Simulation summary

LiPS3 (#12), neutral antisite P on the Li sublattice (P_Li), 30-atom cell / PBE / mean outward shift of the defect site's first shell of neighbours 0.025 Å / largest shift of a host atom 0.269 Å
SnGeSi14 (#8), neutral Si vacancy (V_Si) (site 5 of 10), 32-atom cell / PBEsol / mean outward shift of the defect site's first shell of neighbours -0.371 Å / largest shift of a host atom 1.129 Å
Zn6S5Se (#156), neutral S vacancy (V_S) (site 2 of 5), 36-atom cell / PBEsol / mean outward shift of the defect site's first shell of neighbours -0.262 Å / largest shift of a host atom 0.530 Å
InScGeSiO7 (#1), neutral O vacancy (V_O) (site 5 of 7), 33-atom cell / PBEsol / mean outward shift of the defect site's first shell of neighbours -0.367 Å / largest shift of a host atom 0.539 Å
AlGaTi2 (#47), neutral antisite Al on the Ti sublattice (Al_Ti), 32-atom cell / PBE / mean outward shift of the defect site's first shell of neighbours -0.012 Å / largest shift of a host atom 0.091 Å
BiGaFe6 (#187), neutral Fe vacancy (V_Fe) (site 2 of 2), 24-atom cell / PBEsol / mean outward shift of the defect site's first shell of neighbours -0.010 Å / largest shift of a host atom 0.295 Å
ZnMgSc4S8 (#216), neutral S vacancy (V_S) (next to 1 Mg and 3 Sc), 28-atom cell / PBEsol / mean outward shift of the defect site's first shell of neighbours -0.120 Å / largest shift of a host atom 0.600 Å
Na2LiN3O6 (Cm), neutral N vacancy (2-fold site), 24-atom cell / PBEsol / mean outward shift of the defect site's first shell of neighbours -0.458 Å / largest shift of a host atom 0.768 Å
Al3Ti (#65), neutral Ti vacancy (V_Ti), 36-atom cell / r2SCAN / mean outward shift of the defect site's first shell of neighbours -0.030 Å / largest shift of a host atom 0.212 Å
Ge7Si3 (#8), neutral Ge vacancy (V_Ge) (site 1 of 4), 30-atom cell / PBEsol / mean outward shift of the defect site's first shell of neighbours -0.615 Å / largest shift of a host atom 2.223 Å
PtTiSi (#119), neutral Si vacancy (V_Si), under -0.8% of biaxial strain in the (001) plane (on the ordered crystal's own axes), 24-atom cell / PBE / mean outward shift of the defect site's first shell of neighbours 0.062 Å / largest shift of a host atom 0.062 Å
sinoite (Si2N2O), neutral N vacancy (V_N), 30-atom cell / PBE / mean outward shift of the defect site's first shell of neighbours -0.078 Å / largest shift of a host atom 0.291 Å
Al2InP3 (#25), neutral Al vacancy (V_Al) (site 3 of 3), 24-atom cell / r2SCAN / mean outward shift of the defect site's first shell of neighbours -0.307 Å / largest shift of a host atom 0.619 Å
TiTa2C3 (#139), neutral C vacancy (V_C) (next to 5 Ta and 1 Ti), 30-atom cell / PBEsol / mean outward shift of the defect site's first shell of neighbours 0.079 Å / largest shift of a host atom 0.087 Å
ZrHf2Se6 (#164), neutral antisite Hf on the Zr sublattice (Hf_Zr), 36-atom cell / PBE+D3(BJ) / mean outward shift of the defect site's first shell of neighbours -0.018 Å / largest shift of a host atom 0.018 Å
TiZrO4 (#30), neutral antisite Ti on the Zr sublattice (Ti_Zr), 24-atom cell / PBE / mean outward shift of the defect site's first shell of neighbours -0.090 Å / largest shift of a host atom 0.150 Å
TaP2 (#139), neutral antisite Ta on the P sublattice (Ta_P), 27-atom cell / PBE / mean outward shift of the defect site's first shell of neighbours 0.021 Å / largest shift of a host atom 0.282 Å
HfTiCN (#160), neutral Hf vacancy (V_Hf), 28-atom cell / PBE / mean outward shift of the defect site's first shell of neighbours 0.089 Å / largest shift of a host atom 0.109 Å
rutile MnF2 (P42/mnm), neutral F vacancy, 24-atom cell / r2SCAN / mean outward shift of the defect site's first shell of neighbours -0.104 Å / largest shift of a host atom 0.159 Å
SnMg4SiO8 (#216), neutral antisite Si on the Mg sublattice (Si_Mg), 28-atom cell / r2SCAN / mean outward shift of the defect site's first shell of neighbours -0.038 Å / largest shift of a host atom 0.252 Å
LiB4Ge (#47), neutral antisite Li on the Ge sublattice (Li_Ge), 24-atom cell / PBE / mean outward shift of the defect site's first shell of neighbours -0.018 Å / largest shift of a host atom 0.093 Å
ZnAgCeAs2 (#156), neutral Ce vacancy (V_Ce), 30-atom cell / PBE / mean outward shift of the defect site's first shell of neighbours -0.020 Å / largest shift of a host atom 0.122 Å
W4S7Te (#156), neutral S vacancy (V_S) (site 3 of 7), 36-atom cell / r2SCAN+D3(BJ) / mean outward shift of the defect site's first shell of neighbours -0.022 Å / largest shift of a host atom 0.037 Å
WGeSi (#38), neutral Ge vacancy (V_Ge) (next to 2 Ge, 3 Si and 5 W), 24-atom cell / PBEsol / mean outward shift of the defect site's first shell of neighbours -0.057 Å / largest shift of a host atom 0.207 Å
MnSe (#164), neutral Se vacancy (V_Se), 36-atom cell / PBEsol / mean outward shift of the defect site's first shell of neighbours -0.363 Å / largest shift of a host atom 1.315 Å
Ge2Si (P3m1), neutral Ge vacancy (next to 1 Ge and 3 Si), 24-atom cell / PBE / mean outward shift of the defect site's first shell of neighbours -0.647 Å / largest shift of a host atom 2.569 Å
HfZr2SiO8 (#65), neutral antisite Zr on the Hf sublattice (Zr_Hf), 48-atom cell / PBE / mean outward shift of the defect site's first shell of neighbours 0.010 Å / largest shift of a host atom 0.015 Å
In2CuLiSe4 (#82), neutral antisite Cu on the Li sublattice (Cu_Li), 32-atom cell / PBEsol / mean outward shift of the defect site's first shell of neighbours -0.095 Å / largest shift of a host atom 0.096 Å
SnGe5N8 (#6), neutral Ge vacancy (V_Ge) (site 4 of 5), 28-atom cell / r2SCAN / mean outward shift of the defect site's first shell of neighbours 0.084 Å / largest shift of a host atom 0.391 Å
SnZr4Hf3 (#25), neutral Hf vacancy (V_Hf) (site 3 of 3), 32-atom cell / PBE / mean outward shift of the defect site's first shell of neighbours -0.015 Å / largest shift of a host atom 0.103 Å
Zn2SSe (R3m), neutral S-on-Se antisite, 28-atom cell / PBEsol / mean outward shift of the defect site's first shell of neighbours -0.089 Å / largest shift of a host atom 0.089 Å
Cr3Si (#223), neutral Si vacancy (V_Si), 32-atom cell / r2SCAN / mean outward shift of the defect site's first shell of neighbours -0.060 Å / largest shift of a host atom 0.060 Å